Computed values

[HSE06 (partly with r2SCAN force constants) + T-matrix and Boltzmann transport] 3C-carborundum, Ga-for-C substitution (Ga(C)), charge +1, 2 unpaired electrons, no free-carrier scattering, 1e20 defects/cm³ (remark: the same calculation in r2SCAN missed its lab check on dopants that give free carriers; the defect's scattering is probably a little low; leaves out scattering by the defect's spin or reorientation; may not be converged in the phonon mesh; rough, as its electronic state depends on the k-points): relative reduction in κ_ph (300 K) = 68 %, defect contribution to the thermal resistivity at room temperature = 3.9 m K/kW